According to r²SCAN, TlCaF<sub>3</sub> (R3m) has a modulus of elasticity in shear of 23 GPa and a modulus of elasticity of 61 GPa. According to r2SCAN+rVV10, NaCdSbS3 (C2/c) has a modulus of elasticity in shear of 17 GPa and a modulus of elasticity of 43 GPa. At the r²SCAN level, GdYPt (Pnma) shows a modulus of elasticity in shear of 24 GPa and a modulus of elasticity of 66 GPa. According to r²SCAN, Hf<sub>3</sub>V<sub>2</sub>Ge<sub>3</sub> (P6<sub>3</sub>/mcm) has a modulus of elasticity in shear of 87 GPa and a modulus of elasticity of 216 GPa. At the r2SCAN+rVV10 level, Pd<sub>5</sub>AgSi (P4/mmm) shows a modulus of elasticity in shear of 54 GPa and a modulus of elasticity of 147 GPa. According to r²SCAN, BaInF5 (P212121) has a modulus of elasticity in shear of 30 GPa and a modulus of elasticity of 78 GPa. At the r²SCAN level, MnIr<sub>2</sub> (I4<sub>1</sub>/amd) shows a modulus of elasticity in shear of 157 GPa and a modulus of elasticity of 392 GPa. According to r²SCAN, Fe<sub>6</sub>Ga<sub>2</sub>Al (P-3m1) has a modulus of elasticity in shear of 44 GPa and a modulus of elasticity of 121 GPa. According to r2SCAN+U, Ag<sub>2</sub>NiMnO<sub>4</sub> (P2/c) has a modulus of elasticity in shear of 43 GPa and a modulus of elasticity of 118 GPa. At the r2SCAN+rVV10 level, Lu<sub>6</sub>Al<sub>2</sub>C (P4/mmm) shows a modulus of elasticity in shear of 60 GPa and a modulus of elasticity of 142 GPa. At the r2SCAN+U level, CrMo<sub>31</sub>O<sub>48</sub> (R3) shows a modulus of elasticity in shear of 61 GPa and a modulus of elasticity of 165 GPa. According to r²SCAN, SrMg2Au4 (I4/mmm) has a modulus of elasticity in shear of 29 GPa and a modulus of elasticity of 77 GPa. At the r²SCAN level, Ba2TiSi2O8 (P4bm) shows a modulus of elasticity in shear of 41 GPa and a modulus of elasticity of 106 GPa. Experiment gives it a shear modulus of 42.1 GPa (fresnoite, 298 K, isotropic average, constant electric field). At the r2SCAN+rVV10 level, Sc6IrO12 (R-3) shows a modulus of elasticity in shear of 78 GPa and a modulus of elasticity of 204 GPa. According to r²SCAN, Y<sub>4</sub>C<sub>7</sub> (P2<sub>1</sub>/c) has a modulus of elasticity in shear of 68 GPa and a modulus of elasticity of 172 GPa. At the r²SCAN level, Ti<sub>4</sub>Pb (I4/m) shows a modulus of elasticity in shear of 53 GPa and a modulus of elasticity of 136 GPa.